Computed values

According to LDA, Zr substituting for Ta in TaCoNiAl in F-43m (1 in 8) (remark: doubtful: it includes the strain energy of another functional's geometry) has a substitution energy of -0.56 eV. According to r²SCAN, sulfur incorporated on the oxygen sublattice (SO) (site 2 of 6) in B3Ca4LaO10 in Cm (on 1 of 20 sublattice sites) has a substitution energy of 3.84 eV. According to HSE06, Ti substituting for Zr (7-fold site) in Zr5Te4 in I4/m (1 in 15) (remark: doubtful: it includes the strain energy of another functional's geometry) has a substitution energy of 0.60 eV. At the PBEsol level, tin incorporated on the gallium sublattice (SnGa) in ordered Sc0.75Ga0.25N in C2/m (on 1 of 4 sublattice sites) shows a substitution energy of 0.92 eV. At the r2SCAN+SOC level, antimony incorporated on the zinc sublattice (SbZn) in AgBiZn in C2/m (on 1 of 8 sublattice sites) (remark: doubtful: it includes the strain energy of another functional's geometry) shows a substitution energy of 0.59 eV. According to r²SCAN, Ga substituting for In in TiAuIn2 in P4/mmm (1 in 16) has a substitution energy of -0.12 eV. At the HSE06 level, a substitutional zinc impurity at the boron site (next to 2 N) in B$_5$N$_2$P$_2$As in I$\bar{4}$m2, no. 119 (1/25 substitution) (remark: doubtful: it includes the strain energy of another functional's geometry) shows a substitution energy of 0.67 eV. At the PET-OMAD-S+D3(BJ) (machine-learned potential) level, Sb substituting for Se (site 3 of 3) in Hf2SnSSe5 in Cm (1 in 30) shows a substitution energy of 1.73 eV.